First-principles data

With PBE, we obtain for ordered RbBr0.5Cl0.5 in P4/mmm (remark: doubtful: it includes the strain energy of another functional's geometry) an energy of mixing from RbCl and RbBr in the Fm-3m structure of 7.804 meV/atom.